Calculated properties

With DFT-r2SCAN, we obtain for a Zn atom (bonded to 4 O; to 5 O without the defect; 2.02 Å from the defect) at an O vacancy (charge 0; the missing O was bonded to 1 In, 2 Ga and 1 Zn; nearest metals Ga at 1.5 Å, In at 1.9 Å, Zn at 2.0 Å, Ga at 2.4 Å and In at 3.2 Å) in a-InGaZnO (In:Ga:Zn = 2:1:3) (remark: not checked against measurements; a learned potential made the glass; with the core hole its sign may differ) an initial-state ΔBE(Zn 1s) vs. the Zn mean in the defect-free film of 0.27 eV and an initial-state Zn 1s core-level shift (CLS) from the same atom's binding energy in the pristine structure of 0.34 eV.
Calculations on a Zn atom (bonded to 4 O; 3.58 Å from the defect) at interstitial H (charge +1; as a hydroxyl; nearest metals Ga at 2.3 Å, Zn at 2.6 Å, Ga at 2.7 Å, Zn at 2.9 Å and Zn at 3.1 Å) in amorphous oxide of Ga and Zn in the atomic ratio 1:5 with DFT-r2SCAN (remark: not checked against measurements; a learned potential made the glass; without the cell's charged background, about 0.2 eV higher per unit of positive charge; with the core hole its sign may differ) yield an initial-state ΔBE(Zn 1s) vs. the Zn mean in the defect-free film of -0.70 eV and an initial-state Zn 1s core-level shift (CLS) from the same atom's binding energy in the pristine structure of 0.15 eV.
Calculations on a Zn atom (bonded to 5 O; to 4 O without the defect; 3.07 Å from the defect) at an O vacancy holding two H (charge 0; as two H on metals; the missing O was bonded to 1 Ga and 3 Zn; nearest metals Ga at 1.8 Å, Zn at 2.0 Å, Zn at 2.2 Å, Zn at 2.2 Å and Ga at 3.0 Å) in a-InGaZnO (In:Ga:Zn = 1:3:2) with DFT-r2SCAN (remark: not checked against measurements; a learned potential made the glass; with the core hole its sign may differ) yield an initial-state ΔBE(Zn 1s) vs. the Zn mean in the defect-free film of 0.55 eV and an initial-state Zn 1s core-level shift (CLS) from the same atom's binding energy in the pristine structure of 0.01 eV.
Calculations on a Zn atom (bonded to 4 O; 2.45 Å from the defect) at interstitial H (charge +1; as a hydroxyl; nearest metals Zn at 2.5 Å, Zn at 2.5 Å, In at 2.6 Å, Zn at 2.7 Å and Ga at 3.1 Å) in amorphous InGaZnO$_{4}$ with DFT-r2SCAN (remark: not checked against measurements; a learned potential made the glass; includes a lasting rearrangement of the glass; without the cell's charged background, about 0.2 eV higher per unit of positive charge; with the core hole its sign may differ) yield an initial-state ΔBE(Zn 1s) vs. the Zn mean in the defect-free film of 0.06 eV and an initial-state Zn 1s core-level shift (CLS) from the same atom's binding energy in the pristine structure of -0.07 eV.
With DFT-r2SCAN, we obtain for a Zn atom (bonded to 4 O; to 5 O without the defect; 2.53 Å from the defect) at an O vacancy holding one H (charge +1; as H on metal; the missing O was bonded to 1 In, 1 Ga and 1 Zn; nearest metals Ga at 1.8 Å, In at 2.1 Å, Zn at 2.5 Å, Ga at 2.8 Å and Zn at 3.4 Å) in a-InGaZnO (In:Ga:Zn = 1:2:1) (remark: not checked against measurements; a learned potential made the glass; without the cell's charged background, about 0.2 eV higher per unit of positive charge; with the core hole its sign may differ) an initial-state ΔBE(Zn 1s) vs. the Zn mean in the defect-free film of 0.47 eV and an initial-state Zn 1s core-level shift (CLS) from the same atom's binding energy in the pristine structure of 0.33 eV.
With DFT-r2SCAN, we obtain for a Zn atom (bonded to 3 O; to 4 O without the defect; 2.64 Å from the defect) at an O vacancy holding one H (charge +1; as H on metal; the missing O was bonded to 4 Zn; nearest metals Zn at 2.0 Å, Zn at 2.1 Å, Zn at 2.2 Å, Zn at 2.6 Å and Zn at 3.6 Å) in amorphous In-Zn oxide (In:Zn = 1:5) (remark: not checked against measurements; a learned potential made the glass; includes a lasting rearrangement of the glass; without the cell's charged background, about 0.2 eV higher per unit of positive charge; with the core hole its sign may differ) an initial-state ΔBE(Zn 1s) vs. the Zn mean in the defect-free film of 1.21 eV and an initial-state Zn 1s core-level shift (CLS) from the same atom's binding energy in the pristine structure of 0.78 eV.
With DFT-r2SCAN, we obtain for a Zn atom (bonded to 4 O; 3.91 Å from the defect) at an O vacancy (charge 0; the missing O was bonded to 4 In; nearest metals In at 1.7 Å, In at 1.9 Å, In at 2.1 Å, In at 2.6 Å and Zn at 3.2 Å) in a-InGaZnO (In:Ga:Zn = 5:1:3) (remark: not checked against measurements; a learned potential made the glass; it may ionize in a larger cell; with the core hole its sign may differ) an initial-state ΔBE(Zn 1s) vs. the Zn mean in the defect-free film of 0.07 eV and an initial-state Zn 1s core-level shift (CLS) from the same atom's binding energy in the pristine structure of 0.17 eV.
With DFT-r2SCAN, we obtain for a Zn atom (bonded to 4 O; 3.91 Å from the defect) at an O vacancy holding two H (charge +2; as one H on metal and a hydroxyl; the missing O was bonded to 1 In, 1 Ga and 2 Zn; nearest metals Ga at 1.9 Å, Zn at 2.0 Å, Zn at 2.2 Å, In at 3.1 Å and Ga at 3.5 Å) in a-InGaZnO (In:Ga:Zn = 1:3:6) (remark: not checked against measurements; a learned potential made the glass; without the cell's charged background, about 0.2 eV higher per unit of positive charge; with the core hole its sign may differ) an initial-state ΔBE(Zn 1s) vs. the Zn mean in the defect-free film of -0.55 eV and an initial-state Zn 1s core-level shift (CLS) from the same atom's binding energy in the pristine structure of 0.04 eV.
With DFT-r2SCAN, we obtain for a Zn atom (bonded to 5 O; 3.77 Å from the defect) at an O vacancy holding one H (charge -1; as H on metal; the missing O was bonded to 1 In, 1 Ga and 2 Zn; nearest metals Zn at 2.0 Å, In at 2.1 Å, Zn at 2.3 Å, Ga at 2.4 Å and Zn at 2.9 Å) in a-InGaZnO (In:Ga:Zn = 5:1:6) (remark: not checked against measurements; a learned potential made the glass; it may ionize in a larger cell; metals trap two of the electrons, and in HSE06 such forms are almost never as stable as charge +1; without the cell's charged background, about 0.2 eV higher per unit of positive charge; with the core hole its sign may differ) an initial-state ΔBE(Zn 1s) vs. the Zn mean in the defect-free film of 0.25 eV and an initial-state Zn 1s core-level shift (CLS) from the same atom's binding energy in the pristine structure of 0.14 eV.
Calculations on a Zn atom (bonded to 4 O; 3.17 Å from the defect) at interstitial H (charge +1; as a hydroxyl; nearest metals Zn at 2.4 Å, In at 2.5 Å, Zn at 2.6 Å, In at 2.7 Å and Ga at 3.0 Å) in a-InGaZnO (In:Ga:Zn = 4:2:3) with DFT-r2SCAN (remark: not checked against measurements; a learned potential made the glass; without the cell's charged background, about 0.2 eV higher per unit of positive charge; with the core hole its sign may differ) yield an initial-state ΔBE(Zn 1s) vs. the Zn mean in the defect-free film of -0.29 eV and an initial-state Zn 1s core-level shift (CLS) from the same atom's binding energy in the pristine structure of 0.18 eV.
With DFT-r2SCAN, we obtain for a Zn atom (bonded to 4 O; 3.02 Å from the defect) at an O vacancy holding two H (charge 0; as two H on metals; the missing O was bonded to 1 Ga and 3 Zn; nearest metals Zn at 1.6 Å, Ga at 1.9 Å, Zn at 1.9 Å, Zn at 3.0 Å and Zn at 3.2 Å) in amorphous oxide of Ga and Zn in the atomic ratio 1:2 (remark: not checked against measurements; a learned potential made the glass; with the core hole its sign may differ) an initial-state ΔBE(Zn 1s) vs. the Zn mean in the defect-free film of 0.34 eV and an initial-state Zn 1s core-level shift (CLS) from the same atom's binding energy in the pristine structure of 0.07 eV.
With DFT-r2SCAN, we obtain for a Zn atom (bonded to 4 O; 2.60 Å from the defect) at interstitial H (charge +1; as a hydroxyl; nearest metals In at 2.5 Å, Zn at 2.6 Å, In at 2.8 Å, In at 2.8 Å and Zn at 2.8 Å) in a-InGaZnO (In:Ga:Zn = 3:1:1) (remark: not checked against measurements; a learned potential made the glass; includes a lasting rearrangement of the glass; without the cell's charged background, about 0.2 eV higher per unit of positive charge; with the core hole its sign may differ) an initial-state ΔBE(Zn 1s) vs. the Zn mean in the defect-free film of 0.04 eV and an initial-state Zn 1s core-level shift (CLS) from the same atom's binding energy in the pristine structure of 0.20 eV.
With DFT-r2SCAN, we obtain for a Zn atom (bonded to 4 O; 3.29 Å from the defect) at an O vacancy (charge 0; the missing O was bonded to 2 Ga and 1 Zn; nearest metals Ga at 1.4 Å, Zn at 1.8 Å, Ga at 2.1 Å, Ga at 3.3 Å and Zn at 3.3 Å) in amorphous oxide of Ga and Zn in the atomic ratio 1:1 (remark: not checked against measurements; a learned potential made the glass; with the core hole its sign may differ) an initial-state ΔBE(Zn 1s) vs. the Zn mean in the defect-free film of 0.60 eV and an initial-state Zn 1s core-level shift (CLS) from the same atom's binding energy in the pristine structure of 0.06 eV.
With DFT-r2SCAN, we obtain for a Zn atom (bonded to 4 O; 3.58 Å from the defect) at interstitial H (charge +1; as a hydroxyl; nearest metals In at 2.4 Å, In at 2.6 Å, In at 2.8 Å, In at 2.9 Å and In at 3.4 Å) in amorphous In-Ga-Zn oxide (In:Ga:Zn = 3:1:2) (remark: not checked against measurements; a learned potential made the glass; without the cell's charged background, about 0.2 eV higher per unit of positive charge; with the core hole its sign may differ) an initial-state ΔBE(Zn 1s) vs. the Zn mean in the defect-free film of 0.61 eV and an initial-state Zn 1s core-level shift (CLS) from the same atom's binding energy in the pristine structure of -0.06 eV.
Calculations on a Zn atom (bonded to 5 O; 3.84 Å from the defect) at an O vacancy (charge +2; the missing O was bonded to 1 Ga and 3 Zn; nearest metals Zn at 1.8 Å, Zn at 2.3 Å, Zn at 2.3 Å, Ga at 2.3 Å and Ga at 3.2 Å) in a-InGaZnO (In:Ga:Zn = 1:1:4) with DFT-r2SCAN (remark: not checked against measurements; a learned potential made the glass; includes a lasting rearrangement of the glass; without the cell's charged background, about 0.2 eV higher per unit of positive charge; with the core hole its sign may differ) yield an initial-state ΔBE(Zn 1s) vs. the Zn mean in the defect-free film of -0.37 eV and an initial-state Zn 1s core-level shift (CLS) from the same atom's binding energy in the pristine structure of -0.54 eV.
With DFT-r2SCAN, we obtain for a Zn atom (bonded to 5 O; 3.28 Å from the defect) at an O vacancy holding one H (charge +1; as H on metal; the missing O was bonded to 2 In and 2 Zn; nearest metals Zn at 1.9 Å, In at 2.1 Å, In at 2.5 Å, Zn at 3.0 Å and Ga at 3.4 Å) in a-InGaZnO (In:Ga:Zn = 1:1:2) (remark: not checked against measurements; a learned potential made the glass; without the cell's charged background, about 0.2 eV higher per unit of positive charge; with the core hole its sign may differ) an initial-state ΔBE(Zn 1s) vs. the Zn mean in the defect-free film of 0.22 eV and an initial-state Zn 1s core-level shift (CLS) from the same atom's binding energy in the pristine structure of 0.04 eV.